Calculated properties

Within RPBE ΔSCF on r2SCAN+rVV10 geometries, a surface Ir atom (bonded to 9 Ir, and to F of the adsorbate; level with the adsorbate-free surface's top heavy atom; one of 2 alike) beside reacted XeF2 (split into Xe (on Ir) and 2 × F (on Ir)) on pristine Ir(111) (coverage 0.98 per nm²) (remark: its lab check passed, but had no case like this; other products may be lower) is found to have an Ir 4f7/2 BE (vs. EF, one-point calibration to experiment) of 60.91 eV and a binding energy offset of the iridium 4f7/2 photoemission peak from the substrate's own peak of 0.10 eV.

The reaction RuO4 → RuO3* + O* at a full inhibitor layer of trimethoxy(propyl)silane (bound by Si(nPr)(OMe)3 → SiC5H13O2* + CH3O*; 1.7 per nm²), less one molecule per cell, on pristine TiN(100) (1.78 nm² cell) was studied in rev-vdW-DF2//r2SCAN+rVV10 (remark: not checked against measurements; its electronic state is in doubt; other bonds change too), where its ΔE, separated reactants → adsorbed products equals -7.74 eV.

Within ωB97M-V//ωB97X-D3(BJ), RhCl⁺ formation from gaseous RhCl2⁺ by neutral loss of Cl (remark: not checked against measurements; a ground state's spin is unsure) is found to have a ΔE_diss(0 K) of 1.74 eV.

an adlayer of Cp on Pt(111) (1.29 nm² cell) was studied in rev-vdW-DF2, where its work function at a coverage of 3.1 per nm² equals 3.54 eV and its average net Bader charge on each adsorbate at 3.1 nm^-2 equals -0.09 e.

the gas-phase dissociation TaOBr2 → TaBr2 + O was studied in PBE0-D3(BJ)//ωB97X-D3(BJ) (remark: not checked against measurements; a ground state's spin is unsure), where its BDE(0 K) equals 7.92 eV.

Cs5Hg19 in No. 87 (r2SCAN structure) was studied in r2SCAN + spin-orbit coupling + Boltzmann transport with a constant mean free path (remark: the same calculation in r2SCAN missed its lab check), where its initial slope dρ_H/dB of the ordinary Hall resistivity for B ∥ a at 295 K (negative if electron-like) equals -35.5 ×10⁻¹⁰ m³/C, its ordinary weak-field Hall coefficient at 295 K with the field along the c axis (negative for electron-like carriers) equals -17.9 ×10⁻¹⁰ m³/C and its directionally averaged low-field Hall coefficient R0 at T = 295 K equals -29.6 ×10⁻¹⁰ m³/C.

Within r2SCAN ΔSCF on HSE06+D3(BJ) geometries, the mean line of the regular Se atoms inside the monolayer WSe2 in a stack of h-BN on monolayer WSe2 (remark: one small model of the interface) is found to have a difference of the Se 3d binding energy from that of gaseous H2Se (the solid's counted from the valence band maximum of monolayer WSe2, and the gas's from the vacuum level) of -8.32 eV.

gold in No. 225 (in tension along [100], other stresses relaxed) was studied in r2SCAN, where its min. phonon freq. (5% tensile strain, small-supercell q-points, excl. Γ acoustic modes, imaginary if < 0) equals 1.11 THz and its min. phonon freq. (7.5% tensile strain, small-supercell q-points, excl. Γ acoustic modes, imaginary if < 0) equals 0.91 THz.